Calculated properties

thermal atomic layer deposition of Rh on Rh(211) using [RhCl(PF₃)₂]2 and SiH₄, doses: 10 Pa for 2 s then 100 Pa for 10 s, with 5 s purges
functional: a mean-field microkinetic model on RPBE//rev-vdW-DF2 (worse than guessing on published processes)
remark: this model missed its lab check; every site acts as a step edge in the model; some by-products' volatility is assumed; saturation is unsure, as dense layers rebuild the surface; unlimited, CVD-like growth from an endless supply of gas, with solid Rh2Si favoured; growth counts as unlimited only by its amount, and may be saturated
net growth per cycle of rhodium at a deposition temperature of 200 °C: 49 atoms/nm²